Computed values

clean Si(001)-2×1, reaction H2O(g) → OH* + H* (dissociative adsorption) at facing atoms of two dimer rows (bare Si and bare Si), 2.36 nm² cell; RPBE//r2SCAN+rVV10 (remark: not checked against measurements; a state with two lone dangling bonds may have a lower, spin-polarized form); product energy relative to the isolated reactants -1.73 eV
Ruddlesden-Popper Sr5Ti4O13 in which potassium occupies 2 of the Sr sites and tantalum occupies 2 of the Ti sites in each 2-formula-unit cell, most stable configuration found, fully relaxed (zero stress), space group C2, RP cell axes ordered a ≤ b, single domain, clamped, 0 K; LDA (remark: the same calculation in r2SCAN+rVV10 missed its lab check; functionals disagree over twofold along one direction; the cell is polar, so this may be a frozen ferroelectric's response); avg. static dielectric constant κ 110; zero-frequency relative permittivity along a 153; static κ along the b axis 154; static permittivity parallel to the c axis 23.8
alpha-Al2O3 (space group R-3c), C on O's site next to Zr on Al's site, charge 0, spin 1/2, about C1 symmetry, nucleus: Al with 6 O at 1.85 to 1.98 Å, 4.56 Å from the atom with the most spin; PBEsol on HSE06 geometries (remark: the isotropic part lacks core polarization); ²⁷Al Fermi contact coupling A_iso 8.43 MHz; ²⁷Al anisotropic hyperfine constant b (A∥ = a + 2b) 0.92 MHz
CMo (space group P-6m2, no. 187), F_i, other low-energy position, F in place of a host C pushed off-site, F neighbors Mo ×6 and C ×3, F offset 0.43 Å from the nearest regular C lattice site; r2SCAN+rVV10 on rescaled r2SCAN geometries (remark: not checked against measurements); energy relative to the most stable r2SCAN site (F with 3 Mo and 6 C neighbors) excluding zero-point energy 0.12 eV
amorphous Ga-Zn oxide (Ga:Zn = 1:1), O atom (neighbours Ga at 1.83 Å (which has 4 O), Ga at 1.83 Å (4 O), Zn at 2.05 Å (5 O)), defect-free, quenched sample 1, 1 eV broadening, energy scale calibrated to ZnO's measured peak; r2SCAN with a full core hole (remark: not checked against measurements; a learned potential made the glass); O K-edge σ_abs at peak 1 of 3 1.18 Mb; σ_abs at O K-edge peak 2 of 3 0.80 Mb; O K-edge XANES peak cross-section (peak 3 of 3) 0.58 Mb
diffusion of Ag along the (11-21)[1-100] symmetric tilt GB in hcp Ru; RPBE (remark: the same calculation in r2SCAN missed its lab check); Q = E_f + Em along [1-100] (E_f = 0 if no defect must form) 2.99 eV; Q = E_f + Em along [11-2-6] (E_f = 0 if no defect must form) 3.02 eV; minimum activation energy over directions, referenced to bulk diffusion -1.45 eV; activation energy of the triple product sδD_gb minus that of bulk diffusion (easiest direction) -1.91 eV
Hf0.5Zr0.5O2:Ti (Pca2₁, Ti on 12.5% of cation sites), film orientation (001), biaxial strain 0%, one Hf14Zr14Ti4O64 SQS, switching path: uniform, polar ↔ spacer layer swap; PBEsol (remark: not checked against measurements); ΔEsw (switching barrier) 50.3 meV per formula unit; E_reversed − E_initial (dopants fixed in place) 0.1 meV per formula unit; spontaneous polarization Ps (half the switched charge along c) 53.4 μC/cm²
reaction Rh(cyclo[CH2CHCHCHCHCH])(MeCp)* → Rh(MeCp)* + cyclo[CH2CHCHCHCHCH]* on Rh(100); rev-vdW-DF2 (remark: this method missed its lab check; a bond is so stretched that an adsorbate may be little more than its pieces; the barrier may be too low, as DFT didn't follow the whole path); Ea from the adsorbed reactant 0.36 eV
diamond(100)-(2×1), with one F on each dimer atom, etch step (*C)2(*CF)CF + F(g) → (*C)(*CF)CF2 + *C• (F• breaking the C-C back bond), 1.01 nm² cell; rev-vdW-DF2//r2SCAN+rVV10 (remark: not checked against measurements); initial-state adsorption energy E_ads (negative values indicate binding) -0.11 eV; ΔE_rxn (separated reactants → product) 1.55 eV
Ti-O bond breaking by H3PO4(aq) in TiO2 modeled as a TiF3-OTi(OH)3 cluster, explicit solvation by 3 extra H2O, etchant conc. 1 M, alternate mechanism to the lowest found, via initial addition of the new ligand to the metal; r2SCAN-D4/SMD//B3LYP-D4 (remark: this method missed its lab check; the metal has fewer neighbors than in many solids, so may react far more easily than its film; the metal may hold too few waters; ωB97M-V's barriers on metals are below measured ones; forms with a further bridge, which can be much lower, were left out); Gibbs free energy barrier at 25 °C (largest rise from the reactants or any preceding minimum) 57.0 kJ/mol
the aqueous cleavage of the Ge-Si bond of Ge(SiH3)(OH)2-SiH3 (a cluster model of SiGe) by water, 6 further explicit waters, in pure water, direct path with no adduct; PBE0-D3(BJ)/SMD//B3LYP-D4 (remark: this method missed its lab check; ωB97M-V's barriers for Ge and SiGe are far above those from measured etch rates); Gibbs free energy barrier at 25 °C (largest rise from the reactants or any preceding minimum) 141.9 kJ/mol; log10(k_Eyring/s⁻¹) per bond at 25 °C in pure water -12.1
missing oxygen atom near the interface of o-Hf0.5Zr0.5O2(100) on a-Al2O3, a-Al2O3 side, 5.1 Å from interface 1, site with 3 Al nearest neighbors; TASK (remark: one site in one model; shallow levels aren't counted; a nearby site is lower; a lower state of another sort isn't counted; a lower structure may be missing); stable charge state with the Fermi level at the VBM of orthorhombic Hf0.5Zr0.5O2 2 e; thermodynamically stable charge state at EF = E_CBM of orthorhombic Hf0.5Zr0.5O2 0.00 e
bare β-Si3N4 (0001) surface, surface Si atom (bonded to 3 N, and to C of the adsorbate; 0.2 Å below the adsorbate-free surface's top heavy atom) beside intact adsorbed AlEt3, θ = 0.67 nm⁻²; HSE06 ΔSCF on r2SCAN+rVV10 geometries (remark: its lab check passed, but had no case like this; the surface is metastable, as it has a lower form; at best metastable, as a reacted form is lower); binding energy Eb of the silicon 2p3/2 level with respect to the vacuum level of the surface without adsorbates (calibrated to one measured line) 106.25 eV; Si 2p3/2 binding energy shift relative to the substrate peak -0.56 eV
monoclinic HfO2, Sc_Hf–Ti_Hf, charge 0, spin 1/2, about C1 symmetry, nucleus: Ti with 7 O at 1.82 to 2.36 Å, part of the defect, 4.23 Å from the atom with the most spin; r2SCAN on HSE06 geometries (remark: transition-metal guests' couplings missed their lab check; a lower, rearranged state exists; in a test radical the isotropic part was over 25% off the all-electron value); A_iso(⁴⁷Ti) 0.15 MHz; dipolar hyperfine constant T for ⁴⁷Ti (A∥ = a_iso + 2T) -0.03 MHz
Si-N bond breaking by 2 HF (aqueous, Si3N4 cluster model Si(NHSiH3)(NH2)2-NHSiH3), 3 additional explicit water molecules, 1 M preassociated etchant, associative pathway; ωB97M-V/C-PCM//B3LYP-D4 (remark: this method missed its lab check); ΔG of the reactant complex vs. separated reactants (25 °C) -6.3 kJ/mol; Gibbs free energy of the first transition state (Si-F bond formation and H transfer) relative to the separated reactants at 25 °C 14.1 kJ/mol; G(first intermediate, adduct) − G(separated reactants) at 25 °C -39.1 kJ/mol; Gibbs energy ΔG at 25 °C of transition state 2 (2 hydrogen transfers) referenced to infinitely separated reactants -36.0 kJ/mol; free energy of intermediate 2 (an adduct) with respect to the isolated reactants at 25 °C -69.3 kJ/mol; Gibbs free energy of TS3 (Si-F bond formation) relative to the separated reactants at 25 °C -29.5 kJ/mol
alpha-quartz SiO2 (space group P3221), As on Si's site next to Ga on Si's site, charge +1, spin 1/2, about C1 symmetry, nucleus: Si with 4 O at 1.60 to 1.63 Å, 3.85 Å from the atom with the most spin; PBEsol on HSE06 geometries (remark: HSE06, which gave the structure, may spread the hole too far; the isotropic part lacks core polarization); ²⁹Si isotropic hyperfine coupling constant 4.26 MHz; ²⁹Si dipolar hyperfine coupling T (A∥ = a_iso + 2T) -0.35 MHz
clean RuAl(110) surface, ordered monolayer of the thiol C11H24OS (R-SH → RS* + ½ H2, R = 11-hydroxyundecyl), packing density 5.32 molecules/nm², 2 per supercell; rev-vdW-DF2 (remark: this kind of calculation missed its lab check; r2SCAN+rVV10's magnetism here may be an artefact; such changes were mostly too negative); overlayer-induced change in work function ΔW -0.14 eV
gaseous Ru(CO)3(NCMe), name: (acetonitrile)tricarbonylruthenium; B2GP-PLYP-D3(BJ)//ωB97X-D3(BJ) (remark: not checked against measurements); VDE of the anion after isomerisation 1.90 eV
freestanding (-111)-oriented monoclinic HfO2 (P21/c) thin film with a thickness of 6 cation layers, H2O-covered faces (2 per face), doped with 2 Y on Hf sites and 1 O vacancy per 44 Å² cell, dopants in the topmost cation layer; one-shot HSE06 on r2SCAN+rVV10 orbitals and geometries (remark: not checked against measurements; includes a lasting rearrangement of the host); E_sol (from bixbyite Y2O3, releasing m-HfO2) -0.158 eV per Y
AlN (space group P63mc, no. 186), Fe substituting for Al at a mixed (a+c) threading dislocation, 1/3⟨11-23⟩(1-100) slip system, dislocation line along [0001], lowest-energy core configuration found, 1 defect per 10.0 Å of dislocation length; HSE06 on r2SCAN geometries (remark: the same calculation in r2SCAN missed its lab check in Si; may not be converged with the cell's size); defect–dislocation interaction energy at EF = Eg/2 above the VBM, attraction counted as positive, charge -1 at the core and 0 in bulk 0.96 eV; dislocation binding energy of the defect with charge +1, positive if attractive 2.13 eV; dislocation binding energy of the defect with charge 0, positive if attractive 0.87 eV; dislocation binding energy of the defect with charge -1, positive if attractive 1.52 eV
the reaction H2* → 2 H* on Al/Rh-terminated RhAl(110) precovered with 15.8 Al per nm², 1.01 nm² cell; harmonic transition-state theory on optB88-vdW//rev-vdW-DF2 (remark: the same calculation in rev-vdW-DF2 missed its lab check on clean surfaces' barriers; the surface itself rearranges); log10(k1/s⁻¹), forward step, T = 200 °C 1.1; log10(k1/s⁻¹), forward step, T = 300 °C 2.6; log10(k1/s⁻¹), forward step, T = 400 °C 3.6; log10 kb (s⁻¹ per site, unit coverages) at 300 °C 2.1; log10 γ at 300 °C, γ = reaction probability per gas-surface collision -8.7
TiSi2 (space group Cmcm), dissolved Au, rich limits set by the pure elements or spontaneous vacancies, ignoring other compounds; optB86b-vdW on r2SCAN geometries (remark: not checked against measurements); Ti-rich equilibrium activation enthalpy of interstitial diffusion, with its most stable site as the zero of energy 5.93 eV; Si-rich equilibrium activation enthalpy of interstitial diffusion, with its most stable site as the zero of energy 5.08 eV
GaN, As_N–Be_Ga, charge -1, atom: Be with 3 N at 1.78 Å and 1 As at 2.12 Å, part of the defect; PBEsol ΔSCF on r2SCAN geometries (remark: such values missed their lab check, which had only other elements); ΔEB(Be 1s) relative to Be_Ga (q = -1) -0.49 eV
hafnon (HfO4Si), F_O–Si_Hf, charge +1, atom: O with 2 Si at 1.67 to 1.70 Å and 1 Hf at 2.20 Å, 1.7 Å from the defect; r2SCAN; ground-state Bader charge of O -1.59 e; O Bader charge variation ΔQ with respect to the perfect lattice -0.11 e
2H-Se2W (space group P63/mmc, no. 194), Ta_W–H_i, 2H polytype, at the measured lattice, charge 0, atom: Ta with 1 H at 1.98 Å, 6 Se at 2.55 to 2.59 Å and 2 W at 3.27 Å, part of the defect; HSE06 ΔSCF on r2SCAN geometries (remark: such values missed their lab check, which had only other elements; the frozen core may make Ta's shifts 10 to 20% too large); ΔEB(Ta 4f) relative to Ta_W (q = -1) 0.69 eV
reaction Ir(EtCp)(cod)* + O* → Ir(cyclo[CCH2CH2CHCHCH2CH2CH])(EtCp)* + OH* on Ir(111) precovered with 5.0 O per nm², 1.61 nm² cell, cod: 1,5-cyclooctadiene; harmonic transition-state theory on optB88-vdW//rev-vdW-DF2 (remark: the same calculation in rev-vdW-DF2 missed its lab check on clean surfaces' barriers; a lower path, on which other bonds change too, may exist; only an estimate, as no saddle converged; may be too fast, as any rise to the separated fragments isn't counted); lg(kf/s⁻¹) at 200 °C, site-normalised, unit coverages 3.9; lg(kf/s⁻¹) at 300 °C, site-normalised, unit coverages 5.5; lg(kf/s⁻¹) at 400 °C, site-normalised, unit coverages 6.5
amorphous Ga-Zn oxide (Ga:Zn = 1:5), O atom (bonded to 1 Ga and 3 Zn; 2.75 Å from the defect) at an O vacancy holding one H (charge -1; as H on metal; the missing O was bonded to 1 Ga and 3 Zn; nearest metals Ga at 1.7 Å, Zn at 1.8 Å, Zn at 2.3 Å, Zn at 2.6 Å and Zn at 3.1 Å); r2SCAN (remark: not checked against measurements; a learned potential made the glass; it may ionize in a larger cell; metals trap two of the electrons, and in HSE06 such forms are almost never as stable as charge +1; without the cell's charged background, about 0.2 eV higher per unit of positive charge; with the core hole its sign may differ); ΔEB(O 1s, initial state) with respect to the pristine-film O average 0.15 eV; initial-state oxygen 1s core-electron binding energy minus that of the same atom without the defect -0.19 eV
the reaction CH2NH2* → CHNH2* + H* on Si-terminated Mo5Si3(110); r2SCAN+rVV10//rev-vdW-DF2 (remark: the same calculation in rev-vdW-DF2 missed its lab check); Ea from the adsorbed reactant 0.89 eV
orthorhombic Sb2Se3, N_Se, Wyckoff position 4c, coordinated by 3 Sb at an average distance of 2.87 Å; HSE06 (remark: a charge may not be stable; not checked against measurements); ε(+4/+2) − Ev 0.16 eV; Ec − ε(+4/+2) 1.28 eV; ε(+2/+1) − Ev 0.17 eV; Ec − ε(+2/+1) 1.27 eV
the reaction Cu(P(CH3)3)(acac)* → Cu(acac)* + P(CH3)3* on Al-terminated θ-CuAl2(001) precovered with 15.9 Al per nm², 1.83 nm² cell, acac: acetylacetonate; harmonic transition-state theory on r2SCAN+rVV10//rev-vdW-DF2 (remark: the same calculation in rev-vdW-DF2 missed its lab check on clean surfaces' barriers; an adsorbed state may be short-lived; may be too fast, as any rise to the separated fragments isn't counted); log10(k1/s⁻¹), forward step, T = 200 °C 8.4; log10(k1/s⁻¹), forward step, T = 300 °C 9.5; log10(k1/s⁻¹), forward step, T = 400 °C 10.2
reaction TaF5* → TaF4* + F* on Al-terminated Al3Ta(110) precovered with 3.6 CH3CH(CH2)CH3 per nm², simulation cell of 1.4 nm² in the surface plane; RPBE//rev-vdW-DF2 (remark: the layer rearranges into a higher form than its reference, and a lower one may exist; any barrier to entering the layer is left out); transition-state energy referenced to the vapor-phase reactant 1.01 eV
restructured, hydroxylated tetragonal-phase SrTiO3(001) slab, SrO-terminated, with OH bridging pairs of Sr and lattice OH, 6.6 OH per square nanometre swapped for Cl, lateral cell area of 1.21 nm²; HSE06//r2SCAN+rVV10 (remark: a rebuilt layer, which a real surface needn't reach); highest occupied state of the slab's upper half relative to the vacuum level -7.76 eV; E_CBM − E_vac for the slab's top half -4.24 eV